Computed values

Crystal	Symmetry	Method	Result
Ag3Cu2PuO6	C2/m	r²SCAN	mean electron mass 33.00 m_e
Mo3PdN	Pm-3m	r²SCAN	volume 13.6 Å³/atom
Pu6VO12	P-1	r2SCAN+U	nearest neighbours (V–O) 2.04 Å; nearest neighbours (Pu–O) 2.22 Å
Na2Ni2NpS4	C2/m	r²SCAN	mean electron mass 3.50 m_e
BiNb6S8	P-3	r²SCAN	mean Bader charge (Bi) 0.64 e; mean Bader charge (Nb) 1.37 e; mean Bader charge (S) -1.11 e
MgCdSeS	R3m	r2SCAN+rVV10	mean Bader charge (Mg) 1.67 e; mean Bader charge (Cd) 0.82 e; mean Bader charge (Se) -1.01 e; mean Bader charge (S) -1.48 e
PON	I212121	HSE	calculated band gap 6.74 eV
Ag4TeS5	I4/m	r²SCAN	elastic constant (C11) 92.1 GPa; elastic constant (C12) 50.7 GPa; elastic constant (C13) 57.7 GPa; elastic constant (C33) 162 GPa; elastic constant (C44) 20.6 GPa; elastic constant (C66) 19.2 GPa
Zr4V3WFe4	Amm2	r²SCAN	net moment 0.00 μB/atom
Cu2MnInS4	I-42m	r²SCAN	field gradient Vzz (S) 5.16 ×10²¹ V/m²; field gradient's asymmetry (S) 0.13; quadrupole coupling size (S) 8.66 MHz; highest NQR line (S) 4.34 MHz
Cd3PCl3	P-3m1	r2SCAN+rVV10 shifted to the HSE06 gap	refractive index at 589 nm (across c) 2.19; refractive index at 589 nm (along c) 2.27
RbPbP	P3m1	r2SCAN+rVV10	energy above hull 34 meV/atom; cohesive energy 2.87 eV/atom; density 5.46 g/cm³; formation energy with spin-orbit coupling -0.351 eV/atom